Computed values

## TlSe-type InGaTe2 [I4/mcm]
HISS+SOC results
calculated E_gap: 0.28 eV